Computed values

r²SCAN+rVV10 on r²SCAN geometries run on dimerized Si(100) (2×1) with a single F chemisorbed on every dimer atom, one impact of a neutral 25 eV H atom, normal incidence, aimed 0.1 Å from the highest Si atom, on a line passing 0.59 Å from an F 1.5 Å above the top and 0.10 Å from an Si at the top, slab at 0 K, at the moment of greatest force on the projectile (remark: not checked against measurements; the pseudopotentials make the closest collision's repulsion too low; one trajectory, not a mean) finished: P.E. w.r.t. the resting slab and a non-interacting projectile = 18.74 eV
RPBE on r²SCAN geometries run on F-exchanged α-quartz SiO2(0001) (9.7 geminal silanols per nm², 6.3 OH→F exchanges per nm²), one impact of a neutral 50 eV Ar atom, incident along the normal, aimed at a point 0.1 Å from the highest Si atom, on a line that passes 1.10 Å from F 0.1 Å above the top and 1.50 Å from O 0.4 Å below the top, slab at 0 K, at the moment of the greatest force on the projectile (remark: not checked against measurements; one trajectory, not a mean) finished: P.E. w.r.t. the resting slab and a non-interacting projectile = 19.30 eV
r2SCAN run on GaN(0001) at an Cl coverage of 3/4 relative to the outermost Ga atoms, one impact of a neutral 50 eV Ar atom, incident along the normal, on a line that passes 1.65 Å from Cl 1.8 Å above the top and 1.91 Å from Cl 1.8 Å above the top, slab at 0 K, at the moment of the greatest force on the projectile (remark: not checked against measurements; one trajectory, not a mean) finished: P.E. w.r.t. the resting slab and a non-interacting projectile = 25.14 eV
PBEsol on r²SCAN geometries run on clean Ge(100) surface with the p(2×2) buckled-dimer reconstruction, one impact of a neutral 15 eV Ar atom, impinging along the normal, 0.1 Å off the middle of the widest gap between top atoms, lateral distances 1.88 Å to Ge sitting 1.6 Å below the top and 0.26 Å to Ge sitting 3.0 Å below the top, 0 K slab, when the force on the projectile peaks (remark: not checked against measurements; one trajectory, not a mean) finished: P.E. w.r.t. the resting slab and a non-interacting projectile = 9.94 eV